First-principles data

* 4H-SiC (P6_3mc, hexagonal), substitutional Re impurity at the Si site (Re_Si), 4H phase, 1×10²⁰ defects/cm³ on Si h sites, +1 charge state, spin moment 2 μ_B each, excluding scattering by free carriers, isotropic average: r2SCAN + T-matrix and Boltzmann transport (remark: this method missed its lab check on dopants that give free carriers; the defect's scattering is probably a little low; leaves out scattering by the defect's spin or reorientation) lattice thermal conductivity reduction at 300 K 69 %, defect contribution to the thermal resistivity at 300 K 5.1 m K/kW
* Pd2Si (P-62m, hexagonal), Cl in an interstitial position (Cl_i), ground-state interstitial configuration, 9 Pd + 2 Si nearest neighbours of Cl, Si host atoms displaced from ideal positions, μ_Cl from Cl2 gas: RPBE on rescaled r2SCAN geometries (remark: not checked against measurements) solution energy without ZPE correction 2.40 eV, zero-point-corrected dissolution energy (zero-point term from r²SCAN) 2.42 eV
* Ir (Fm-3m, cubic), (5 5 -1) free surface, off-cut from (110), not reconstructed: LDA on rescaled PBEsol geometries (remark: not checked against measurements) work function 5.35 eV
* otherwise H-covered Si(111), band of the Si-H stretch of SiH bonded to two Cl and Si (one mode per cell) at the reacting site after the step SiHCl3(g) → SiHCl2* + Cl* (at two neighbouring top atoms (bare Si and bare Si)), 1.2 nm² cell: r2SCAN+rVV10 (remark: the product may have lower forms) ω_harm 2225 cm⁻¹, anharmonicity-corrected wavenumber (Morse model) 2146 cm⁻¹, harmonic frequency with H replaced by D 1601 cm⁻¹